According to DFT (r2SCAN), the (0001) surface of V9Hg2B16 (R-3m) has a work function of 4.54 eV.
At the r2SCAN+rVV10 level, the (0001) face of trigonal B$_{6}$C$_{2}$N$_{4}$Na$_{5}$ (P-3) shows a work function of 2.28 eV.
At the DFT (r2SCAN) level, the (0001) face of rhombohedral Hf$_{2}$RuW$_{3}$ (R-3m) shows a work function of 3.29 eV.
According to optB86b-vdW, the (100) face of monoclinic BiSe$_{6}$Sn$_{5}$ (P2$_{1}$/m) has a work function of 3.94 eV.
At the DFT (r2SCAN) level, the (511) face of orthorhombic Ca$_{3}$Ge$_{5}$La$_{2}$ (Cmcm) shows a work function of 3.26 eV.
According to DFT (r2SCAN), the (110) face of cubic LaSi$_{2}$ (P4$_{3}$32) has a work function of 4.02 eV.
According to DFT (r2SCAN), the (310) face of cubic Cu$_{2}$Ni$_{5}$Zn$_{6}$ (I-43m) (spin polarization neglected) has a work function of 4.46 eV.
According to DFT (r2SCAN), the (2-15) face of triclinic C$_{6}$Ti$_{7}$ (P-1) has a work function of 3.98 eV.
At the DFT (r2SCAN) level, the (112) surface of NbPd2 (I4/mmm) shows a work function of 3.84 eV.
According to DFT (r2SCAN), the (0001) face of trigonal CN$_{2}$Ta$_{6}$ (P-31m) has a work function of 4.80 eV.
According to DFT (r2SCAN), the (10-11) surface of AlB2-type ZrB2 (P6/mmm) has a work function of 4.09 eV. Measurements on ZrB2 (P6/mmm) find a work function of 3.69 eV (extrapolated to 0 K from linear high-temperature dependence).
At the DFT (r2SCAN) level, the (01-18) face of rhombohedral C$_{4}$ScZr$_{3}$ (R-3m) shows a work function of 4.37 eV.
At the DFT (r2SCAN) level, the (113) surface of LaCu4P3 (P4/nmm) shows a work function of 3.97 eV.
According to DFT (r2SCAN), the (112) face of orthorhombic ErNiSc (Pnma) (spin polarization neglected) has a work function of 3.39 eV.
According to r2SCAN+rVV10, the (40-1) face of monoclinic In$_{3}$Se$_{2}$Te$_{2}$ (C2/m) has a work function of 4.55 eV.
According to r2SCAN+rVV10, the (001) face of tetragonal Hf$_{6}$RbSb$_{4}$Si$_{6}$Te$_{2}$ (I4/mmm) has a work function of 2.19 eV.